Mo grain-boundary diffusion in the (10-11)[1-210] symmetric tilt GB of HCP Ru by RPBE (remark: the same calculation in r2SCAN missed its lab check) → segregation energy relative to the most stable site in bulk Ru (negative = favourable) -0.21 eV
initially clean Al(111) surface with F at a coverage of 21.8 × 10¹⁴ cm⁻², recoil ejection of AlF from the surface, AlF with its shared ligands kicked outward normal to the surface, its Al bonded to 3 surface Al and 5 surface F atoms, its F atoms making 1 bonds to surface Al, Al 1.01 Å under the uppermost atom, 0.83 nm², 0 K, one run at 12.74 eV recoil, fragment being the kicked atoms carrying any ligands that held on, minus any that split away by r²SCAN molecular dynamics → fragment magnetic moment from atomic-sphere integration, t = 7.55 fs 0.00 Bohr magnetons, fragment magnetic moment from atomic-sphere integration, t = 16.08 fs 0.00 Bohr magnetons, fragment magnetic moment from atomic-sphere integration, t = 25.89 fs 0.00 Bohr magnetons, fragment magnetic moment from atomic-sphere integration, t = 37.77 fs 0.00 Bohr magnetons, fragment magnetic moment from atomic-sphere integration, t = 51.24 fs 0.00 Bohr magnetons, fragment magnetic moment from atomic-sphere integration, t = 67.04 fs 0.00 Bohr magnetons
O vacancy plus S close to the interface between amorphous SiO2 and a MoS2 monolayer, 1.8 Å into the a-SiO2 from interface 1 by HSE06+D3(BJ) (remark: one site in one model; not checked against measurements) → binding energy Eb referenced to an isolated S atom, positive for a bound state, with the defect charge unchanged at 0 5.79 eV, E_bind (free S atom reference, >0 = bound), EF at midgap of single-layer MoS2 5.79 eV, energy released on binding a free S atom, Fermi level at the conduction band minimum of monolayer MoS2 5.79 eV
amorphous In-Ga-Zn oxide (In:Ga:Zn = 3:1:2), Zn atom (bonded to 4 O; 2.43 Å from the defect) at an O vacancy holding two H (charge +2; as one H on metal and a hydroxyl; the missing O was bonded to 4 In; nearest metals In at 2.1 Å, In at 2.3 Å, In at 2.3 Å, In at 2.6 Å and Ga at 3.5 Å) by HSE06 on r²SCAN geometries (remark: such values missed their lab check; a learned potential made the glass) → C_Q(⁶⁷Zn) 16.4 MHz
initially bare α-quartz SiO2(0001), closed by siloxane bridges, after replacing 0.7 O per nm² by S, reaction O(surface) + 1/2 S2(g) → S(surface) + 1/2 O2(g), 1.44 nm² supercell by RPBE//r²SCAN+rVV10 (remark: not checked against measurements) → mean energy change of the reaction on going from zero to this coverage 3.24 eV
Ta solute atom in the Σ9 (221)/[1-10] symmetric tilt GB of face-centred cubic Ir, solute on the roomiest Ir site, 0.89 nm² of boundary per solute atom by r²SCAN (remark: this method missed its lab check) → dopant or impurity segregation energy, bulk Ir substitutional site as zero (negative if trapped) 0.02 eV
BaTiO3/BaSnO3 superlattice (perovskite structure, (110) orientation), 2 and 2 cation planes in turn, stress-free, space group Pma2 by DD-PBE0 on r²SCAN+rVV10 geometries (remark: not checked against measurements) → theoretical band gap 4.08 eV
2×1 Si0.25Ge0.75(001) with an adlayer of hydrogen everywhere but the reacting site, gain peak (mostly the antisymmetric stretch of H bonded to B and Si) in the infrared difference spectrum (after less before, reacting groups only, field normal to the surface, 20 cm-1 line width) of the step B2H6(g) → BH3* + BH3(g) (at the two atoms of one dimer (bare Si and bare Si)), 2.5 nm² surface cell by r²SCAN+rVV10 (remark: the product may have lower forms) → harm. freq. 1267 cm⁻¹
[La(HO2)2(OH)(H2O)3] species in an aqueous medium, roughly dodecahedral, singlet, ligand bound by 2 O and 2 OH, protonated at coordinated O ×2; ligand, in any protonation state: peroxide by B3LYP-D4/C-PCM with no outer waters → harmonic frequency of the highest-energy normal mode 3836 cm⁻¹
freestanding HfO2 membrane with (001) faces and 6 cation layers, derived from the polar oIII polymorph (Pca2_1), 26 Å² surface cell with NH occupying 1 of the O sites on each side, polar along [001], faces identified by polarization as cut by r²SCAN+rVV10 (remark: not checked against measurements; the film left that phase as it relaxed, and what it became depends on the search) → percent change in the distance between cation planes 2 and 3 with respect to the bulk (counting from the positively polarized surface) 4.1 %, percent change in the distance between cation planes 3 and 4 with respect to the bulk (counting from the positively polarized surface) 3.8 %, percent change in the distance between cation planes 4 and 5 with respect to the bulk (counting from the positively polarized surface) 4.1 %
(001) silicon with Hf0.5Zr0.5O2 over an interlayer of SiO2, Si atom (bonded to 4 O at 1.59 to 1.62 Å; 3.5 Å from the defect's centre; 1.7 Å into the amorphous SiO2 from the SiO2/Hf0.5Zr0.5O2 interface nearest the channel's lower face) at an O vacancy (charge +2; 0.9 Å into the amorphous Hf0.5Zr0.5O2 from the SiO2/Hf0.5Zr0.5O2 interface nearest the channel's lower face) in a stack by PBEsol ΔSCF on HSE06 geometries (remark: atoms' shifts narrowly missed their lab check; one small model of the interface; includes a wider rearrangement of the stack; atoms move off their sites; the frozen core made Si's shifts 12% too large in test molecules) → Si 2p CLS vs. the same atom with the defect absent -0.17 eV, Si 2p chemical shift due to initial-state effects, relative to the same atom in the defect-free system -0.31 eV, Si 2p chemical shift due to final-state effects, relative to the same atom in the defect-free system 0.14 eV
bare Si0.5Ge0.5(100), with buckled dimers (p(2×2)), Si atom (in Cl5Si2; bonded to 3 Cl and Si) of reacted Si2Cl6 (split into Cl5Si2 (on Ge) and Cl (on Si)), coverage 0.82 per nm² by r²SCAN ΔSCF on r²SCAN+rVV10 geometries (remark: its lab check passed, but had no case like this; one random arrangement of the alloy; other products may be lower) → EB(Si 2p3/2) (adsorbate-free surface E_vac = 0, calibrated to one experimental line) 107.81 eV, ΔBE(Si 2p3/2) vs. the substrate peak 3.60 eV, initial-state part of BE(Si 2p3/2) − BE(substrate Si 2p3/2) 2.51 eV, final-state contribution to the Si 2p3/2 core-level shift relative to the substrate peak 1.09 eV
gaseous MgCl(NiPr2)⁺, doublet, cation of: chloro(diisopropylamido)magnesium by ωB97X-D3(BJ) → zero-point vibrational energy (ZPVE) 5.331 eV
bixbyite In2O3 (space group Ia-3), Al on In's site next to Mo on In's site, in its lowest form at each charge by HSE06 (remark: the supercell may bias an open shell's anisotropy; not checked against measurements) → biaxial strain coefficient of the defect formation energy ((001) plane, tensile positive), lowest value over all orientations, charge state +1, Fermi energy at the valence-band edge 162 meV/%, maximum dE_f/dε over defect orientations for biaxial tensile strain in the (001) plane, q = +1, EF at the VBM 185 meV/%, lowest slope of formation energy vs. tensile strain among defect orientations, uniaxial stress along [110], charge +1, Fermi level at the valence band maximum 41 meV/%, strain coefficient of the formation energy (tension positive) for uniaxial loading along [110] with free lateral relaxation, most positive over orientations, charge +1, Fermi level at EV 82 meV/%
In vacancy near the heterointerface of In0.5Ga0.5As grown pseudomorphically on InP(001), 0.8 angstroms inside the InP from interface 1, at a site with 2 As and 2 P bonds by HSE06 (remark: one site in one model; the defect moves or rebonds away from this site) → net spin polarization N↑ − N↓ in charge state 0 1 Bohr magnetons, minimum P-As distance across the vacancy (q = 0) 2.39 Å, Hirshfeld spin on the main spin-bearing atom, Ga, q = 0 0.34 Bohr magnetons
MoSi2 (space group I4/mmm, #139), substitutional bismuth impurity at the silicon site by RPBE on r²SCAN geometries (remark: not checked against measurements; may not be converged with the cell's size) → dissolution energy of Bi with elemental bulk Bi and Si as reference states 3.97 eV